Computed values

SnSiO4, (010) film, about 10 Å thick ({110} on the underlying tetragonal axes), with S for the outermost O; WC; calculated band gap 0.00 eV
TiSe2, sheet; PBE; calculated band gap 0.00 eV
AgCl$_2$Cs$_2$F$_4$In [#139]; HSE06@PBE; calculated band gap 3.71 eV
Br$_3$Cl$_3$CsPdRb [#5]; HSE06; calculated band gap 1.53 eV
wurtzite GaN [P63mc], (10-10) surface, 5.6 Å film; HSE06@PBE; calculated band gap 2.95 eV [measured: bulk GaN (2H, P63mc): band gap = 3.4 eV]
LaSbTe [P4/nmm]; optB88-vdW; calculated band gap 0.00 eV
AlLa$_2$O$_6$Sc [#148]; r2SCAN0; calculated band gap 7.36 eV
O$_4$PaY [#141]; r2SCAN0; calculated band gap 5.54 eV